DFT results

With r2SCAN+rVV10, we obtain for the reaction N-SiHCl2* + NH2 → N-SiCl2* + NH3 (hydrogen abstraction by a radical; following N-H* + SiHCl3 → N-SiHCl2* + HCl; the grafted Si is bonded to one NH of the surface) on β-Si$_{3}$N$_{4}$(0001) (NH$_{2}$: 6.0/nm², NH: 6.0/nm²) (simulation cell of area 1.50 nm²) a TS bond length of the new N-H bond of 1.59 angstrom, a TS bond length of the scissile Si-H bond of 1.56 angstrom and a transition-state ν$_{imag}$ (lower bound) of 427 1/cm.